Computed values

According to HSE06 on r²SCAN+rVV10 geometries, a bilayer of GaSe-type Ga2SeTe (Te-Ga-Ga-Se from the bottom) on SnSe2 in AbC BccB stacking (sites lettered from the bottom, anions in capitals, strained to a common lattice) (remark: not checked against measurements) has a calculated electronic band gap of 0.30 eV.
At the HSE06 on r²SCAN+rVV10 geometries level, (Ba, Ta)-codoped t-ZrO₂ (P42/nmc) with dopants on 3.12% and 6.25% of cation sites, respectively (cell and ions relaxed to zero stress, single Zr₂₉Ta₂BaO₆₄ SQS cell) (remark: not checked against measurements) shows a calculated electronic band gap (counting any defect levels) of 5.32 eV.
According to HSE06 on r²SCAN+rVV10 geometries, a single layer of NbOI₂-type NbOCl₂ (under -1% biaxial strain, relaxed from a polar initial structure) (remark: not checked against measurements) has a calculated electronic band gap of 1.79 eV.
At the rev-vdW-DF2 with spin-orbit coupling level, a bilayer van der Waals heterostructure of MgBr₂ on ZrSe₂ with parallel AbC BcA stacking (anion positions in capital letters, lowest plane first, strained to remove the lattice mismatch) (remark: not checked against measurements) shows a calculated electronic band gap of 0.32 eV.
At the r²SCAN+rVV10 level, (Y, W)-codoped t-ZrO₂ (P42/nmc) with dopants on 6.25% and 3.12% of cation sites, respectively (cell and ions relaxed to zero stress, single Zr₂₉Y₂WO₆₄ SQS cell) (remark: not checked against measurements) shows a calculated electronic band gap (counting any defect levels) of 3.37 eV.
According to LDA, the polar Pca2₁ phase of HfO₂ with 12.5 cat.% Y and compensating vacancies on 3.12% of O sites ((001) thin film under -2% biaxial strain, one quasirandom Hf₂₈Y₄O₆₂ supercell) (remark: not checked against measurements) has a calculated electronic band gap (counting any defect levels) of 3.89 eV.
According to HSE06 on r²SCAN+rVV10 geometries, polar Pca2₁ Hf₀.₅Zr₀.₅O₂ with cation-site fractions of 6.25% Sr and 6.25% W (unstressed, one Hf₁₄Zr₁₄Sr₂W₂O₆₄ SQS, uniform polarization inversion, polar → tetragonal → reversed polar) has a calculated electronic band gap (at the transition state) of 4.19 eV.
At the HSE06 on r²SCAN+rVV10 geometries level, t-phase (P42/nmc) HfO₂ with Gd and Si dopants on 12.5% and 6.25% of the cation sites and compensating vacancies on 3.12% of the O sublattice (cell and ions relaxed to zero stress, single Hf₂₆Gd₄Si₂O₆₂ SQS cell) (remark: not checked against measurements; the tetragonal cell is distorted, and is tetragonal only on average; 4f levels left out) shows a calculated electronic band gap (counting any defect levels) of 5.97 eV.